DFT results

formula, space group, case, functional, remark, result
CuIn2BiSe2, I-4m2, -, r2SCAN+D3(BJ), -, computed VBM–CBM gap 0.0 eV
Ca4SrO5, I4/m, -, r2SCAN, -, wavenumber of the lowest-lying optical phonon at the Brillouin zone centre (negative if imaginary) 169.7 cm-1; average ε∞ 3.526; long-wavelength refractive index n∞ averaged over polarisation directions 1.878; birefringence n∥ − n⊥ relative to the optic axis -0.001
HgCN2, P21/c, "+3% biaxial strain in the (010) plane, other dimensions held", rVV10, without LO-TO splitting, highest phonon wavenumber at q = 0 (without LO–TO splitting) 2031 cm-1
V3WTi4C4, No. 160, -, PBEsol, without LO-TO splitting, highest phonon wavenumber at q = 0 (without LO–TO splitting) 750 cm-1